Computed values

Formula; Space group; System; Method; Remark; Substitution energy [eV]
TaO2F; Imma; point defect Hf_Ta, 1-in-8 replacement; HSE06 hybrid DFT; doubtful; 1.6
TlSe-type In0.5Ga0.5Te; -; point defect Sn_Te, 1-in-16 replacement; HSE06 hybrid DFT; -; 1.8